Simulation summary

Crystal	Symmetry	Case	Theory	Remark	Result
trigonal CsPdO6I	P312	-	r2SCAN	-	calculated largest eigenvalue gap in the neighborhood of the Fermi level 2.015 eV; calculated gap between the highest occupied and lowest unoccupied levels 2.015 eV
In5NP2Sb2	R3m	(11-20) surface, 6.3 Å film	r2SCAN+SOC	doubtful: it includes the strain energy of another functional's geometry	surface energy γ 0.4 J m⁻²
monoclinic PtCuTe4	P2/m	V_Te[0] defect (next to 1 Cu and 2 Pt), calculated in a cell of 48 atoms	r2SCAN	-	mean density of states in a window of roughly ±0.4 eV centred on EF 0.458 states/eV per atom
Fe3Co2PtNi6	Pmm2	neutral Fe-on-Pt antisite, 48-atom cell	BEEF-vdW	-	mean density of states in a window of roughly ±0.4 eV centred on EF 0.803 states/eV per atom; spin polarisation near the Fermi level -57.82 %; net μ_spin per cell 65.74 Bohr magnetons; maximum local spin moment 2.873 Bohr magnetons